DFT results

When the (110) surface plane of nickel tantalum oxide (NiTaO4) (I4_1md, No. 109) (7.0-Å-thick slab) is calculated with DFT (r2SCAN), the magnetic moment is 0.17 μB/atom.